At the r2SCAN+rVV10 level, Sb4 Sc5 Te1 in Immm shows a plasma frequency along a of 3.01 eV, a plasma frequency along b of 3.27 eV, a plasma frequency along c of 2.79 eV and a highest plasma frequency of any direction of 3.27 eV.
According to r2SCAN+rVV10, Ge2 Mo1 in Pnma has a plasma frequency along a of 1.28 eV, a plasma frequency along b of 1.33 eV, a plasma frequency along c of 1.34 eV and a highest plasma frequency of any direction of 1.34 eV.
According to r2SCAN+rVV10, As1 Li1 Sn1 in R-3m has a plasma frequency along a of 0.52 eV, a plasma frequency along b of 0.52 eV, a plasma frequency along c of 0.43 eV and a highest plasma frequency of any direction of 0.52 eV.
At the r2SCAN+rVV10 level, Ca1 In1 P1 in P4/nmm shows a plasma frequency along a of 4.11 eV, a plasma frequency along b of 4.11 eV, a plasma frequency along c of 2.17 eV and a highest plasma frequency of any direction of 4.11 eV.